Calculated properties

According to r²SCAN+SOC, Mn$_2$Pd$_5$Al in Pbam, #55 has a magnetocrystalline anisotropy constant of 0.20 MJ/m³, a magnetic anisotropy energy (MAE) of 0.075 meV per magnetic atom, an anisotropy field B$_a$ of 0.56 T, a dimensionless magnetic hardness (κ) of 0.55 and a theoretical maximum energy product of 169 kJ/m³. At the r2SCAN meta-GGA level, the 193Ir nuclear gamma resonance (NGR) spectrum of ScNi$_2$Ir in P4/mmm, #123 shows a Mössbauer quadrupole splitting of iridium of -1.91 mm/s, an EFG tensor eigenvalue V$_{zz}$ for Ir of -12.4 ×10²¹ V/m² and a η$_Q$(Ir) of 0.00. At the HSE06+SOC level, electron carriers in LaCuOSe in P4/nmm, #129 shows a Seebeck coefficient at 300 K and a carrier concentration of 1e+18 cm⁻³ of -470 μV/K, a Seebeck coefficient at 300 K and a carrier concentration of 1e+19 cm⁻³ of -277 μV/K, a Seebeck coefficient at 300 K and a carrier concentration of 1e+20 cm⁻³ of -112 μV/K and a Seebeck coefficient at 300 K and a carrier concentration of 1e+21 cm⁻³ of -41 μV/K. At the HSE06 hybrid DFT level, Ga-site Ni in chalcopyrite In$_{0.5}$Ga$_{0.5}$As shows a (0/−) acceptor level above the valence band of 0.24 eV and a (0/−) acceptor level below the conduction band of 0.62 eV.